Cu(110) + 1.4 H/nm² (adsorbed on the bare surface) (lateral cell area of 0.72 nm²) was studied in r²SCAN+rVV10 (remark: from a provisional projection), where its bond-averaged H-Cu ICOHP for added H atoms with Cu coordination number 3 equals -1.27 eV and its mean ICOBI per H–Cu bond, added H with 3 Cu neighbors equals 0.17.